First-principles data

monoclinic ordered Ta0.5Nb0.5CoCu in Cm, neutral vacant copper site (next to 1 Co and 5 Cu), 36-atom cell, from the pure elements | SevenNet-l3i5 (machine-learned potential) | ΔEf 0.94 eV